Calculated properties

B in place of one Si atom 2.5 Å below the Si-terminated tetragonal WSi2(112) surface
functional: r²SCAN+rVV10 on rescaled rev-vdW-DF2 geometries
remark: the same calculation in rev-vdW-DF2 missed its lab check on pure metals
B-on-Si defect formation energy E_f (chemical potentials: gas-phase BH₃ − 3/2 H₂ for B, elemental solid for Si): 0.02 eV
E_seg (vs. equivalent site 4.4 Å deep, negative when this site is preferred): -0.70 eV

single Pt_Ru defect on a site 3.9 Å under the stepped (101̄5) surface of Ru
functional: RPBE on rescaled rev-vdW-DF2 geometries
remark: the same calculation in rev-vdW-DF2 missed its lab check on pure metals
energy to replace one ruthenium atom with platinum using the elemental solids as reservoirs: -0.01 eV

Sn in place of one Ir atom in the top plane of the Ir(100) surface
functional: BEEF-vdW on rescaled rev-vdW-DF2 geometries
remark: the same calculation in rev-vdW-DF2 missed its lab check on pure metals; the real surface reconstructs, unlike this one
substitution energy referenced to solid α-Sn and solid Ir: -1.70 eV
E_seg (vs. equivalent site 3.8 Å deep, negative when this site is preferred): -2.31 eV

Si in place of one Ti atom 4.7 Å below the Si-terminated C54-TiSi2(111) surface, axes a < b < c
functional: BEEF-vdW on rescaled rev-vdW-DF2 geometries
remark: the same calculation in rev-vdW-DF2 missed its lab check on pure metals; the clean surface is partly reconstructed
energy to replace one titanium atom with silicon using the elemental solids as reservoirs: 4.09 eV

Ru-for-Ta substitution in amorphous TaC, arithmetic mean over sites
functional: PBEsol on r²SCAN geometries
remark: not checked against measurements; a learned potential made the glass
formation energy of the substitutional atom, bulk Ru and Ta references: 1.76 eV

Sb-doped Cu(110) (one substitutional dopant, site 1.2 Å below the surface), optimized geometry has Sb off its nominal site
functional: BEEF-vdW on rescaled rev-vdW-DF2 geometries
remark: the same calculation in rev-vdW-DF2 missed its lab check on pure metals
Sb-on-Cu defect formation energy E_f (chemical potentials: gas-phase SbH₃ − 3/2 H₂ for Sb, elemental solid for Cu): -1.61 eV
E_seg (vs. equivalent site 3.7 Å deep, negative when this site is preferred): -0.89 eV

In substituting for one Co atom at a depth of 3.8 Å in Si-terminated CoSi₂(111)
functional: BEEF-vdW on rescaled rev-vdW-DF2 geometries
remark: the same calculation in rev-vdW-DF2 missed its lab check on pure metals; the thin clean slab is slightly more stable with its upper planes slid; metastable, as a structure with a displaced host atom lies lower
E_f(In_Co) vs. InH₃(g) − 3/2 H₂(g) and FM solid Co: 2.14 eV

Hf on Ta's site in amorphous Ru50Ta50, mean over sites
functional: PBEsol on r²SCAN geometries
remark: not checked against measurements; a learned potential made the glass; only 2 sites gave a value
formation energy of the substitutional atom, bulk Hf and Ta references: -0.32 eV